monoclinic AlSc5N6 in C2/m by PET-OMAD-S+D3(BJ) (machine-learned potential) -> bulk modulus K 220 GPa